- monoclinic HfO2 (space group P21/c), In on Hf's site next to Ta on Hf's site, charge -1, spin 1/2, about C1 symmetry: r2SCAN on HSE06 geometries integrated spin density summed over all Hf sites 0.10 electrons, integrated spin density summed over all In sites 0.01 electrons, integrated spin density summed over all O sites 0.25 electrons, integrated spin density summed over all Ta sites 0.65 electrons